Simulation summary

| Compound | Case | Method | Remark | Result |
|---|---|---|---|---|
| thermal ALD of Rh on Rh(100) using Rh(acac)(cod) and SiH4 | doses: 10 Pa for 2 s then 100 Pa for 10 s, with 5 s purges, acac: acetylacetonate, cod: 1,5-cyclooctadiene | a mean-field microkinetic model on r2SCAN+rVV10//rev-vdW-DF2 (worse than guessing on published processes) | this model missed its lab check; the model has no sink for the precursor's carbon, so any that stays limits growth; saturation is unsure, as dense layers rebuild the surface; no growth of Rh, with solid Rh3Si4 favoured; that may be false, as this functional puts deposition too far uphill | net growth per cycle (GPC) of Rh at 100 °C 0.00 atoms/nm² |
| thermal ALD of RhAl on Al/Rh-terminated RhAl(110) from [RhCl(CO)2]2, then Al(N(CH3)2)3, then H2 | doses: 10 Pa for 2 s then 100 Pa for 10 s then 100 Pa for 10 s, with 5 s purges | a mean-field microkinetic model on RPBE//rev-vdW-DF2 (worse than guessing on published processes) | this model missed its lab check; growth from the precursor alone may be false; the model has no sink for the precursor's carbon, so any that stays limits growth; unlimited, CVD-like growth from an endless supply of gas, off the film's composition | net growth per cycle (GPC) of Rh at 300 °C 13 atoms/nm²; net growth per cycle (GPC) of Al at 400 °C 28 atoms/nm² |